Computed values

Calculations on one Ar atom in LaAlO3 with an amorphous structure (at one cell's lowest site, centred 1.93 Å from the nearest atom of the undisturbed glass, closest contact Ar to O 2.83 Å, at rest) with r2SCAN+rVV10 (remark: a learned potential made the glass; bonds of the glass change) yield a harmonic vibrational frequency of the guest's highest mode with the glass atoms frozen of 160 cm⁻¹, a 2nd highest harmonic frequency of the guest (host atoms fixed) of 140 cm⁻¹ and a 3rd highest harmonic eigenfrequency of the guest with the glass immobilised of 90 cm⁻¹.
Calculations on the reaction SiH3N(CH3)2* → N(CH3)2* + SiH3* on Si-terminated MnP-type RhSi(011) (axes b < a < c) precovered with 10.1 F per nm² (1.58 nm² cell) with harmonic transition-state theory on optB88-vdW//rev-vdW-DF2 (remark: the same calculation in rev-vdW-DF2 missed its lab check on clean surfaces' barriers; the surface itself rearranges; the layer rearranges into a lower form than its reference; it may split as it lands; the layer has a lower arrangement that the search missed; the barrier may be far too high, as the path may not begin at the reactant's lowest pose; counts from the reactant's rearranged layer; the top may be too high, as its layer is in a higher form than the reactant's; may include a further rebuilding of the surface; only an estimate, as no saddle converged; may be too fast, as any rise to the separated fragments isn't counted; further bonds break past the saddle) yield a log10 of the rate constant of the forward reaction in s⁻¹ at 200 °C of 8.6, a log10 of the rate constant of the forward reaction in s⁻¹ at 300 °C of 9.1 and a log10 of the rate constant of the forward reaction in s⁻¹ at 400 °C of 9.5.
With r2SCAN+rVV10//rev-vdW-DF2, we obtain for SiHCl3 adsorbed on silicon-terminated CoSi2(111) with a precoverage of 4.0 cyclopentadienyl per nm² (1.49 nm² cell) (remark: the same calculation in rev-vdW-DF2 missed its lab check on clean surfaces; the layer has a lower arrangement that the search missed) an adsorption energy (negative values indicate binding) of -0.46 eV.
With r2SCAN+rVV10, we obtain for an isolated slab with 8 metal-atom layers built from bulk P21/c Hf0.5Zr0.5O2 in the (011) orientation (Hf and Zr in alternate planes, with 3 HF taken up on each face per 38 Å² cell) (remark: the same calculation in HSE06 missed its lab check; sensitive to the arrangement of H; the k-mesh can miss a band edge) an ionisation energy from the bulk band edge (face with the higher vacuum level) of 7.87 eV and an ionisation energy I from bulk E_v at the face with lower E_vac of 7.81 eV.
Calculations on the reaction AlH(CH3)2* → AlH(CH3)* + CH3* on Al/Ni-terminated NiAl(110) precovered with 2.4 (Cp) per nm² (1.64 nm² cell) with harmonic transition-state theory on RPBE//rev-vdW-DF2 (remark: the layer rearranges into a higher form than its reference, and a lower one may exist; the search may have missed a lower arrangement of the layer) yield a log10 of the rate constant of the forward reaction in s⁻¹ at 200 °C of 5.7, a log10 of the rate constant of the forward reaction in s⁻¹ at 300 °C of 7.0 and a log10 of the rate constant of the forward reaction in s⁻¹ at 400 °C of 7.8.
Calculations on the protonolysis reaction GeCl4(g) + CH3CH2OH(g) → GeCl3OCH2CH3(g) + HCl(g) with transition-state theory with Eckart tunneling on ωB97M-V//ωB97X-D3(BJ) (remark: this method missed its lab check on rates) yield a base-10 logarithm of the limiting high-pressure rate constant k_∞ in cm³ molecule⁻¹ s⁻¹ at 100 °C of -23.5, a base-10 logarithm of the limiting high-pressure rate constant k_∞ in cm³ molecule⁻¹ s⁻¹ at 200 °C of -21.6, a base-10 logarithm of the limiting high-pressure rate constant k_∞ in cm³ molecule⁻¹ s⁻¹ at 300 °C of -20.4 and a base-10 logarithm of the limiting high-pressure rate constant k_∞ in cm³ molecule⁻¹ s⁻¹ at 400 °C of -19.5.
With HSE06-D3(BJ)//r2SCAN+rVV10, we obtain for the reaction O-H* + SiCl4 → O-SiCl3* + HCl (first ligand exchange) on Ge(100)-(2×1), with one OH and one H on each dimer, and every OH on the same side of the row (1.28 nm² cell) (remark: not checked against measurements) a reactant adsorption energy (negative if bound) of -0.60 eV, an E_rxn (separated products vs. separated reactants) of -0.71 eV, an energy of the adsorbed products relative to the separated reactants, before desorption of -1.09 eV and a desorption energy of the gas-phase product of 0.38 eV.
Calculations on atomic N adsorbed on Rh(111) precovered with 3.0 CH2CHCH2 per nm² (1.01 nm² cell) with r2SCAN+rVV10//rev-vdW-DF2 (remark: the same calculation in rev-vdW-DF2 missed its lab check on clean surfaces; the slab's lower magnetic state isn't used) yield a formation energy ΔE_f with respect to gaseous NH3 and H2 of 0.39 eV and a change in E_ads with respect to the pristine surface (positive = less strongly bound) of 0.04 eV.
Calculations on a nitrogen-site vacancy complexed with carbon at the silicon position in β-silicon nitride (space group P6_3/m, no. 176) (on the N site with 3 Si neighbours at a mean 1.74 Å, net spin 1 μB at charge -2 and 0 μB at charge -3, in a metastable form at charge -2) with HSE06 (remark: it has rearranged away from the named sites; the same atoms are lower as another defect; such values missed their lab check) yield an E_rel (q = -2, from the q = -3 geometry) of 1.29 eV, a mean number of phonons emitted (Huang–Rhys factor) on relaxing in charge state -2 from the charge -3 geometry of 20, a ħω_eff, charge state q = -2, along the -2/-3 configuration coordinate of 58 meV, an E_rel (q = -3, from the q = -2 geometry) of 0.99 eV, a mean number of phonons emitted (Huang–Rhys factor) on relaxing in charge state -3 from the charge -2 geometry of 16 and a ħω_eff, charge state q = -3, along the -2/-3 configuration coordinate of 56 meV.
With RPBE//rev-vdW-DF2, we obtain for the reaction Sc(N(CH3)2)3* → Sc(CH3NCH2)(N(CH3)2)2* + H* on Al/Sc-terminated Al3Sc(111) precovered with 10.3 H per nm² (2.03 nm² cell) an E_a,app (from the gas-phase reactant) of 1.11 eV and a ΔΔE_TS (covered − clean, each vs. gas phase) of 0.94 eV.
With rev-vdW-DF2 on r2SCAN+rVV10 geometries, we obtain for the reaction Si-C + CH3OH → Si-OCH3 + H-C of one molecule with one Si-C bond in hydrogenated amorphous silicon carbide (SiC:H) with 42% H (modelled as Si40C44H60) (at one 1.88 Å bond picked as typical, with the attacked Si bonded to 3 C and 1 Si, and the leaving C to 2 H and 2 Si at angles of 101°, 113° and 116° to the bond) (remark: barely checked against measurements; the glass is a bond-switching model; probably about 0.2 eV too low, to judge by coupled cluster on molecules) an energy of the transition state with respect to the separated reactants (free molecule and glass) of 2.91 eV and an energy barrier relative to the most stable pre-reaction complex at the bond of 2.83 eV.
With HSE06, we obtain for Al on Si's site in ZrSiO4 (space group I41/amd) (charge 0, spin 1/2, about Cs symmetry, nucleus: Zr with 8 O at 2.10 to 2.36 Å, 2.36 Å from the atom with the most spin) (remark: a lower, rearranged state exists; the isotropic part is numerically unsure by about 3 MHz; the isotropic part lacks core polarization) a ⁹¹Zr Fermi contact term A_iso of 6.14 MHz.
With r2SCAN, we obtain for diamond-cubic Ge (Fd-3m) with 3.12% of its atoms replaced by Zn (1.4×10²¹ cm⁻³) (periodic array of neutral dopants, at the undoped r2SCAN lattice, no spin-orbit coupling, conduction band edge taken at L) (remark: not checked against measurements) a shift of the valence band maximum on doping, referenced to the host atomic cores of 0.321 eV, a VBM spectral weight of 89 %, a percentage contribution of zinc to the valence band maximum (VBM) of 5.4 %, a doping-induced conduction band edge shift (aligned at the host cores) of 0.176 eV, a Bloch character retained by the conduction band edge of 92 % and a proportion of the CBM wavefunction residing on Zn of 1.4 %.
Calculations on the reaction MoHCp2* → MoCp2* + H* on Si-terminated Mo3Si(110) with harmonic transition-state theory on rev-vdW-DF2 (remark: this method missed its lab check on barriers; an adsorbate's ring lies on the surface, and has nearly left its metal) yield a log10 of the reverse rate constant in s⁻¹ at 300 °C, per site at unit coverages of 10.0.
With HSE06 on r2SCAN geometries, we obtain for an O atom (bonded to 1 Ga and 2 Zn; 3.68 Å from the defect) at an O vacancy with one H 2.5 Å away (charge -1; as H on metal; the missing O was bonded to 1 Ga and 3 Zn; the metals nearest to the vacant site are Ga at 1.6 Å, Zn at 1.6 Å, Zn at 1.7 Å, Zn at 2.5 Å and Ga at 3.2 Å) in amorphous GaZnO_x (Ga/Zn = 1/5) (remark: such values missed their lab check; a learned potential made the glass; metals trap two of the electrons, and in HSE06 such forms are almost never as stable as charge +1) a ¹⁷O quadrupolar coupling constant C_Q of 5.36 MHz.
With rev-vdW-DF2, we obtain for MoCp(NO) adsorbed on Mo(111) (remark: this method missed its lab check; some starts fell apart, so it may be short-lived) a formation energy w.r.t. Mo(s) + CH4(g) + NH3(g) + H2O(g) + H2(g) of 4.71 eV.
With ωB97M-V/SMD//B3LYP-D4, we obtain for the reaction in water in which HF, acting with H3PO4, cleaves the Si–O bond of a Si(OH)F2-OSi(OH)3 cluster used to model SiO2 (3 further explicit waters, etchant at 1 mol/L, its parts already together, associative path) (remark: this method missed its lab check) a product complex (PC) electronic energy relative to infinitely separated reactants of -47.9 kJ mol⁻¹.
With ωB97M-V/SMD//B3LYP-D4, we obtain for the HF-mediated cleavage, with H3PO4, of the Si–O bond in the SiO_xN_y cluster Si(NH2)2(OH)–OSiH3 in aqueous solution (3 further explicit waters, etchant at 1 mol/L, its parts already together, associative path) (remark: this method missed its lab check; no saddle was found, so a constrained structure stands in for it) a TS1 electronic energy relative to the free reactants (Si-F bond forms) of -72.5 kJ mol⁻¹.
With r2SCAN, we obtain for strontium at the hafnium position complexed with sulfur at the oxygen position in monoclinic hafnium oxide (charge +2, on the O site with 3 Hf at 2.04 to 2.14 Å, atom: S with 2 O at 1.65 to 1.66 Å, 4 Hf at 2.47 to 3.28 Å and 1 Sr at 3.00 Å, part of the defect) a ground-state Bader charge of S of 1.06 e.
Calculations on the band of the C-C stretch of CH3 bonded to C (the 3rd highest in wavenumber of 3 such; 2 modes per cell) at the reacting site after the step O-H* + Mo(NtBu)2(NMe2)2 → O-Mo(NtBu)2(NMe2)* + HNMe2 on (101)-oriented alpha-cristobalite SiO2 with 4.9 Q3 Si-OH surface sites per nm² (1.6 nm² cell) with r2SCAN+rVV10 (remark: such values missed their lab check in r2SCAN+rVV10; the product may have lower forms) yield a position of the band's lowest-lying mode in the harmonic approximation of 812 cm⁻¹ and a harmonic wavenumber of the highest mode in the band of 816 cm⁻¹.
With r2SCAN, we obtain for interstitial Ni in α-Al2O3 (space group R-3c) (net spin 0 μB at charge 0 and 1 μB at charge -1) (remark: one charge is never the lowest (negative U)) a mass-weighted lattice relaxation ΔQ between the 0 and -1 charge states of 3.04 amu^½ Å and a largest single-atom relaxation between charge states 0 and -1 of 0.46 angstrom.
With r2SCAN with semicore states, we obtain for a Ga atom (bonded to 4 O at 1.79 to 1.87 Å) in amorphous GaZnO_x (Ga/Zn = 5/1) (defect-free, quenched sample 8) (remark: such values missed their lab check; a learned potential made the glass; the sign means little, as η is near 1) a ⁷¹Ga quadrupole coupling constant (C_Q) of -17.0 MHz.
Calculations on the reaction AlH3(N(CH3)3)* → AlH3* + N(CH3)3* on Al/Cu-terminated θ-CuAl2(101) with rev-vdW-DF2 (remark: the barrier may be far too high, as the path may not begin at the reactant's lowest pose; it probably has a faster way to split) yield an aluminum-nitrogen distance in the activated complex (bond being broken) of 3.19 angstrom, a ν‡ (magnitude of the imaginary frequency, fixed slab) of 50 cm⁻¹, a Q_ads^TS (Bader, net) of -0.38 e and a ΔZPE‡ (forward) of -0.07 eV.
Calculations on a single Ag adatom on Ti(0001) under 1.5% of biaxial compression with RPBE (remark: the same calculation in r2SCAN+rVV10 missed its lab check on metal adatoms) yield an adatom adsorption energy, E_ads = E(slab+atom) − E(slab) − E(atom) of -2.424 eV.